crystal & space group & case & method & remark & result \\
\hline
trigonal Pd$_{7}$Cu$_{4}$Ga & P-3m1 & Rh replacing Pd (next to 6 Cu and 8 Pd), 1 out of 21 & DFT-PBEsol & doubtful: the average over energy may be far from the value at the Fermi level itself, and can even change the other way & density of states within about 0.4 eV of the Fermi level 0.765 states/eV per atom \\
Sr3Pt4Al4 & I-42m & Zn substituting for Al, 1 in 12 & AM05 & - & density of states within about 0.4 eV of the Fermi level 0.438 states/eV per atom \\
monoclinic La$_{6}$PSb$_{5}$ & C2/m & Y replacing La (site 2 of 2), 1 out of 18 & r2SCAN+SOC & - & density of states within about 0.4 eV of the Fermi level 0.139 states/eV per atom \\
orthorhombic ZrAgZnSn & Pmmm & neutral Zr-on-Zn antisite, 32 atoms per supercell & BEEF-vdW & - & density of states within about 0.4 eV of the Fermi level 0.423 states/eV per atom \\
tetragonal Sr$_{2}$AgZn & P4/mmm & - & DFT-r2SCAN & - & density of states within about 0.4 eV of the Fermi level 0.719 states/eV per atom \\
tetragonal Mg$_{3}$TiCo$_{4}$ & P4/mmm & - & DFT-r2SCAN & - & density of states within about 0.4 eV of the Fermi level 0.820 states/eV per atom \\
B2 cobalt aluminide & Pm-3m & Si replacing Al, 1 out of 16 & DFT-HSE06 & - & density of states within about 0.4 eV of the Fermi level 0.336 states/eV per atom \\
trigonal Zr$_{2}$O & P-31m & - & r2SCAN+SOC & doubtful: the average over energy may be far from the value at the Fermi level itself, and can even change the other way & density of states within about 0.4 eV of the Fermi level 0.434 states/eV per atom \\
Ca5Zn2Al & Fmmm & neutral Al vacancy, 32-atom cell & vdW-DF3-opt2 & - & density of states within about 0.4 eV of the Fermi level 0.937 states/eV per atom \\
YCuMnGe2 & I-4m2 & - & HSE12s & - & density of states within about 0.4 eV of the Fermi level 0.281 states/eV per atom; spin polarisation near the Fermi level -38.98 %; largest spin moment on one atom 4.206 μB \\
Ti6Nb3FeCo2 & Cmmm & - & DFT-r2SCAN & - & density of states within about 0.4 eV of the Fermi level 0.821 states/eV per atom; spin polarisation near the Fermi level 6.96 %; largest spin moment on one atom 1.357 μB \\
Co11IrPd12 & P3m1 & - & BEEF-vdW & - & density of states within about 0.4 eV of the Fermi level 1.096 states/eV per atom; spin polarisation near the Fermi level -59.96 %; largest spin moment on one atom 1.981 μB \\
orthorhombic Zr$_{6}$NiSi$_{5}$ & Amm2 & mid pair & SOGGA & - & density of states within about 0.4 eV of the Fermi level 0.585 states/eV per atom \\
hexagonal BaPd$_{6}$Ge$_{4}$ & P-6m2 & Si replacing Ge (9-fold site), 1 out of 12 & DFT-HSE06 & - & density of states within about 0.4 eV of the Fermi level 0.343 states/eV per atom \\
rhombohedral Ti$_{3}$TaC$_{2}$N$_{2}$ & R-3m & vanadium replacing Ta, 1 out of 4 & r2SCAN+SOC & - & density of states within about 0.4 eV of the Fermi level 0.379 states/eV per atom \\
Co2FeAl & Fm-3m & Pb substituting for Co, 1 in 16 & MGGAC & - & density of states within about 0.4 eV of the Fermi level 0.261 states/eV per atom; spin polarisation near the Fermi level 16.70 %; largest spin moment on one atom 3.071 μB \\
MAX-phase Ta$_{2}$GaC & - & Cr replacing Ta, 1 out of 16 & HSE12 & - & density of states within about 0.4 eV of the Fermi level 0.257 states/eV per atom \\
monoclinic Co$_{3}$Cu$_{2}$NiAl$_{6}$ & Pm & - & DFT-r2SCAN & doubtful & density of states within about 0.4 eV of the Fermi level 0.452 states/eV per atom \\
PtPd5Ag4 & P4/mmm & - & DFT-r2SCAN & doubtful: a missing or small moment may come from starting with too little spin, or none & density of states within about 0.4 eV of the Fermi level 0.754 states/eV per atom \\
monoclinic Ta$_{6}$Nb$_{2}$CN$_{3}$ & P2/m & neutral Ta-on-Nb antisite, 24 atoms per supercell & HSE03 & - & density of states within about 0.4 eV of the Fermi level 0.358 states/eV per atom \\
orthorhombic SnGe$_{6}$ & Imm2 & - & TM & - & density of states within about 0.4 eV of the Fermi level 0.051 states/eV per atom \\
cubic HfFe$_{4}$Al & F-43m & neutral Hf vacancy defect, 24 atoms per supercell & DFT-PBEsol & - & density of states within about 0.4 eV of the Fermi level 0.887 states/eV per atom; spin polarisation near the Fermi level -0.60 %; net spin moment of the cell 24.39 μB; largest spin moment on one atom 1.667 μB \\
tetragonal HfPd$_{4}$In$_{3}$ & I4/mmm & neutral Pd vacancy defect, 32 atoms per supercell & DFT-r2SCAN & - & density of states within about 0.4 eV of the Fermi level 0.315 states/eV per atom \\
monoclinic Ti$_{10}$CuSb$_{5}$ & C2 & neutral Ti vacancy defect (15-fold site), 32 atoms per supercell & DFT-PBEsol & - & density of states within about 0.4 eV of the Fermi level 1.003 states/eV per atom \\